{"formula": "InTl2I3", "sg": "Cmmm", "case": "pressure: 3 GPa", "xc": "PBEsol", "remark": "doubtful: the gap is so narrow that the bands may be inverted", "hole effective mass (harmonic mean over directions) [m_0]": 0.229}
{"formula": "SnPt2ZrS8", "sg": "P2", "xc": "rev-vdW-DF2", "hole effective mass (harmonic mean over directions) [m_0]": 1.026}
{"formula": "TiHf2S6", "sg": "P-3m1", "xc": "PBE+D3(BJ)", "remark": "doubtful: the gap is so narrow that the bands may be inverted", "hole effective mass (harmonic mean over directions) [m_0]": 0.579}
{"formula": "t-VLaO4", "xc": "r2SCAN", "remark": "doubtful", "hole effective mass (harmonic mean over directions) [m_0]": 1.566}
{"formula": "GaAl7P8", "sg": "Pm", "case": "+2% uniaxial strain along [010]", "xc": "optB88-vdW", "hole effective mass (harmonic mean over directions) [m_0]": 0.427}
{"formula": "defect chalcopyrite Ga2CdSe4", "xc": "PBEsol", "hole effective mass (harmonic mean over directions) [m_0]": 0.273}
{"formula": "Pb4SnSeTe4", "sg": "R3m", "xc": "rev-vdW-DF2", "remark": "doubtful", "hole effective mass (harmonic mean over directions) [m_0]": 0.101}
{"formula": "AlSc5N6", "sg": "R3", "xc": "mBJ", "hole effective mass (harmonic mean over directions) [m_0]": 0.469}
{"formula": "Zn4S3Te", "sg": "Cm", "case": "at 6 GPa", "xc": "PBE", "remark": "doubtful", "hole effective mass (harmonic mean over directions) [m_0]": 0.344}
{"formula": "YSb2BN4", "sg": "Cm", "case": "pressure: 6 GPa", "xc": "AM05", "hole effective mass (harmonic mean over directions) [m_0]": 0.700}
{"formula": "Cs2Pb2Cl3Br3", "sg": "P-4m2", "case": "+2% biaxial strain in the (001) plane", "xc": "PBEsol", "hole effective mass (harmonic mean over directions) [m_0]": 0.172, "E(ε) − E(0) [meV per atom]": 4.971, "mean in-plane stress σ∥ (positive = tensile) [GPa]": 1.055}
{"formula": "Zn4MgS3Se2", "sg": "R3m", "case": "+2.4% axial strain in the [1-100] direction", "xc": "PBE", "hole effective mass (harmonic mean over directions) [m_0]": 0.385, "E(ε) − E(0) [meV per atom]": 2.821, "applied uniaxial stress (σ > 0 for tension) [GPa]": 1.797}
{"formula": "Cd2SSe", "sg": "R3m", "case": "+1.5% (0001) biaxial strain, out-of-plane dimension fixed", "xc": "PBEsol", "hole effective mass (harmonic mean over directions) [m_0]": 0.186, "E(ε) − E(0) [meV per atom]": 3.934, "mean in-plane stress σ∥ (positive = tensile) [GPa]": 1.814}
{"formula": "SrLi4Se2I2", "sg": "P4/mmm", "case": "+1% axial strain in the [110] direction", "xc": "PBEsol", "hole effective mass (harmonic mean over directions) [m_0]": 0.664, "E(ε) − E(0) [meV per atom]": 0.350, "applied uniaxial stress (σ > 0 for tension) [GPa]": 0.419}
{"formula": "Ga2Al3As5", "sg": "R3m", "case": "on the lattice of In2Al3As5", "xc": "rSCAN", "hole effective mass (harmonic mean over directions) [m_0]": 0.162}
{"formula": "BeLiAs", "sg": "P4/nmm", "case": "-2% axial strain in the [100] direction", "xc": "LDA", "hole effective mass (harmonic mean over directions) [m_0]": 0.286, "E(ε) − E(0) [meV per atom]": 3.044, "applied uniaxial stress (σ > 0 for tension) [GPa]": -3.482}